DFT results

- tetragonal RuIr6Ga (space group P4/mmm), V_Ru^0, 32-atom supercell, elemental reference states: DFT-HSE06 (remark: doubtful: it includes the strain energy of another functional's geometry) defect formation energy 3.56 eV
- chalcopyrite cadmium silicon diphosphide, vanadium substituting for Cd, 1 out of 10: DFT-PBEsol net spin moment of the cell 3 μB, largest spin moment on one atom 2.095 μB